Calculated properties

According to r2SCAN meta-GGA, a Nb$_{3}$Se$_{4}$(21-30) slab (No. 176) (Nb termination above Se, Se, Nb, Se, Nb, Nb, Se, Se, half a layer of Se and Se) has a work function of 3.81 eV.

At the r2SCAN meta-GGA level, a Zr$_{3}$Ru$_{4}$Sb(01-12) slab (No. 166) (ZrSb termination above 2 Ru) shows a work function of 3.58 eV.

According to r2SCAN with HSE06 band edges, the point defect $\mathrm{Li_{Mg}}$ in calcium titanate-type magnesium aluminium oxide (at the chemical potential limit most favorable to the defect) (remark: further charges may be stable) has a formation energy with Fermi level at valence band top (charge +1) of 2.07 eV, a formation energy with Fermi level at valence band top (charge 0) of 1.54 eV and a formation energy with Fermi level at valence band top (charge -1) of 3.16 eV.

According to r2SCAN+rVV10 with HSE06 band edges, the point defect $\mathrm{F_{S}}$ in gallium monosulfide (No. 187) (Wyckoff position 2i (2/3, 1/3, 0.15)) has a unpaired electrons (charge +1) of 0.00, a unpaired electrons (charge 0) of 1 and a unpaired electrons (charge -1) of 0.00.